Formula, System, Functional, Remark, Result
amorphous SiO2 with 4.1 OH/nm², "reaction OH* + MeSH → SMe* + H2O (MeSH = methanethiol), 1.45 nm² supercell", r2SCAN+rVV10, this method missed its lab check on barriers; one patch of a glass that a learned potential made; the adsorbed and transition states count from slightly different forms of the surface; the reference surface relaxed to a lower form; the slab has a lower form, activation barrier from the adsorbed state 1.75 eV
"Si(100)-(2×1), with one H on each dimer atom", "etch step H2O2(g) → H2O (near the surface, with no covalent bond to it) + O (on its neighbour Si and the site's own Si), with the surface's Si-Si (the named bond) parted (the first reaction of H2O2 near the Si-Si back bond of (*Si)2Si(OH)2; once the site has reacted with 1 H2O), 1.18 nm² cell", RPBE//r2SCAN+rVV10, r2SCAN+rVV10 missed its lab check on barriers; another bond may react more easily, activation energy from the adsorbed state 0.80 eV; ΔETS (relative to the separated reactants) 0.63 eV; backward reaction barrier 5.36 eV